Computed values

clean tungsten (110) surface, H2O adsorbed on a full inhibitor layer of trimethylamine (bound by NMe3 → C3H8N* + ½ H2; 3.4 per nm²), lateral cell area: 1.48 nm² by r²SCAN+rVV10 (remark: this method missed its lab check on layers' densities and losses) → adsorption energy for molecular (undissociated) adsorption, negative if favorable -0.35 eV
clean molybdenum (110) surface, MoO2Cl2 adsorbed on a full inhibitor layer of pinacolborane (bound by HBpin → BC6H12O2* + ½ H2; 2.6 per nm²), less one molecule per cell,, lateral cell area: 1.54 nm² by rev-vdW-DF2//r²SCAN+rVV10 (remark: not checked against measurements) → adsorption energy for molecular (undissociated) adsorption, negative if favorable -5.16 eV